Simulation summary

a-Sr0.7Y0.3O1.15/Ge / dielectric-dependent PBE0 (remark: a learned potential made the glass; this method failed its lab check) / calculated band gap of the dielectric: 4.671 eV
Ni(001) on CaO(001) / r2SCAN+rVV10 / interfacial distance: 2.35 Å
AlAs(110) with a CuAl2 overlayer / DFT (r2SCAN) / interfacial energy: 1.11 J/m2
P63/mmc BN(0001) on P42/mnm FeF2(110) / r2SCAN+rVV10 / W_sep: 0.32 J/m2 / minimum distance across the interface d_min: 2.52 Å / interface dipole Δ: -0.29 eV
Sc3CoC4 on GaN(000-1) / DFT (r2SCAN) / interfacial energy: -0.11 J/m2
Ta(110) on NaTaO3(001) / r2SCAN+rVV10 / interfacial distance: 1.22 Å
InGaAs2(001) with a ZrGe2 overlayer / r2SCAN with HSE06 band edges (remark: this method failed a lab check: a barrier's change between two contacts on one III–V crystal; this method failed a lab check: a barrier's change between two nitrides or other such compounds on Si or Ge) / n-type Schottky barrier height: -0.11 eV / p-type Schottky barrier height: 0.63 eV
PbI2 monolayer/Rh(111) interface / r2SCAN+rVV10 with HSE06 band edges (remark: this method failed a lab check: a barrier's change between two contacts, against spectra) / p-type Schottky barrier height: 2.415 eV